HgZn4S3Se2 (Imm2) | HSE06 | calculated band gap: 2.03 eV
Ca$_2$PdCuP$_2$ (P$\bar{6}$m2, #187), -1% equibiaxial strain in (0001) | HSE06 | calculated band gap: 0.00 eV
C3H5F5NNb (Pna21) | HISS | calculated band gap: 6.93 eV
Cd$_2$Mn$_2$SeTe$_3$ (P3m1, #156) | rSCAN | calculated band gap: 0.81 eV
SiTe$_2$ (silicon ditelluride) (I4/mcm, #140) | TASK | calculated band gap: 1.20 eV
InAgO (Cmme, #67), at 2.5 GPa | r²SCAN | calculated band gap: 0.00 eV
K2NiF4-type dicalcium germanate, -0.75% equibiaxial strain in (001) | r²SCAN | calculated band gap: 4.02 eV
Sc2HfZr3Zn6 (I4mm), +2% biaxial strain in the (001) plane | HSE06 | calculated band gap: 0.00 eV
SiH$_3$F (monofluorosilane) (P2$_1$/c, #14), shear strain of +2.25% between the [001] and [010] directions | HSE06+D3 | calculated band gap: 7.61 eV
IrNi$_4$ (Immm, #71) | r²SCAN | calculated band gap: 0.00 eV
Cs$_6$AgAuO$_2$ (P$\bar{6}$m2, #187) | DD-r²SCANH | calculated band gap: 3.07 eV
C$_4$H$_{12}$Br$_6$O$_4$Ta$_2$ (P$\bar{1}$, #2), -3% equibiaxial strain in (001) | HSE06+D3 | calculated band gap: 3.61 eV
Pb6CdSnS8 (P2/m) | HSEsol | calculated band gap: 0.42 eV
Sc2In3Ga2N7 (I4mm) | r²SCAN-L | calculated band gap: 0.33 eV
NbMoN$_2$ (R$\bar{3}$m, #166) | r²SCAN | calculated band gap: 0.00 eV
Rb$_2$TiBrCl$_5$ (I4mm, #107) | DD-r²SCANH | calculated band gap: 4.62 eV
KSbSe$_2$ (P4/mbm, #127) | AM05 | calculated band gap: 0.00 eV
NbRu$_5$Ge$_4$ (P4/mmm, #123) | r²SCAN+SOC | calculated band gap: 0.00 eV
yuanjiangite (AuSn), -1% equibiaxial strain in (0001) | HSE06 | calculated band gap: 0.00 eV; vs experiment: unstrained AuSn (B8_1, P63/mmc): band gap 0 eV (a metal, no gap)
antiperovskite FeCo$_3$N, -1.2% uniaxial deformation along [110] | HSE06 | calculated band gap: 0.00 eV
Na$_3$Zn (Fm$\bar{3}$m, #225) | r²SCAN | calculated band gap: 0.00 eV
YMn3Ga9 (C2/m) | r²SCAN | calculated band gap: 0.00 eV
Y$_5$NiSe$_4$ (I4/m, #87), +0.8% equibiaxial strain in (001) | r²SCAN+rVV10 | calculated band gap: 0.00 eV
CaLu$_3$Se$_4$ (Cmmm, #65), at the lattice parameters of CaLa$_3$Se$_4$ | HSE06 | calculated band gap: 0.00 eV